DFT results

Within HSE06, silver gold fluoride (AgAuF4) (No. 140) is found to have a calculated least direct gap of 2.76 eV.

Within HSE06, cesium ruthenium fluoride (CsRuF3) (No. 123) is found to have a calculated least direct gap of 2.81 eV and a density of 5.24 g/cm³.